With PBEsol, we obtain for YSc₄Ir₅ (P4/mmm) an average volume per atom of 17 Å3/atom.